Compound, Case, Method, Remark, Result
Al2O3 on In0.5Ga0.5As(001) (As-term.), "Al atom (bonded to 5 O at 1.84 to 2.21 Å and 1 As at 2.59 Å; bonded to the added O; 1.3 Å into the amorphous Al2O3 from the interface) at an As dangling bond (backed by one Al, one Ga and one In) with added OH (charge -2; 0.1 Å into the In0.5Ga0.5As from the interface) in a stack", HSE06 ΔSCF, atoms' shifts narrowly missed their lab check; one small model of the interface; the alloy is an ordered stand-in; the passivant doesn't stay bonded at the defect; the defect has rebonded away from its first site; the frozen core made Al's shifts 12% off in test molecules, core-level Al 2p binding-energy shift (relative to the mean line inside the amorphous Al2O3 without the defect) -1.07 eV
the gas-phase ligand exchange SiHCl3 + Ga(CH3)3 → SiCl3CH3 + GaH(CH3)2, -, ωB97X-D3(BJ), -, reaction entropy at 298 K and 1 bar -4.3 J/(mol K); zero-point contribution to the reaction enthalpy -1.3 kJ/mol
initially bare monoclinic HfO2 (-111) surface after exchanging 6.9 O nm⁻² for 2 Br apiece, "reaction O(surface) + Br2(g) → 2 Br(surface) + 1/2 O2(g), 1.31 nm² surface cell", HSE06//r²SCAN+rVV10, "not checked against measurements; a rebuilt layer, which a real surface needn't reach", mean reaction energy (from zero up to this coverage) 1.09 eV
aqueous [Sn(NH3)(H2O)4]²⁺, "roughly square pyramidal, singlet", B3LYP-D4/C-PCM with 12 explicit outer waters, -, mean bond length from Sn to ammonia 2.307 Å; mean bond length from Sn to water 2.528 Å; number of hydrogen bonds donated to the outer waters 6; number of hydrogen bonds accepted from the outer waters 2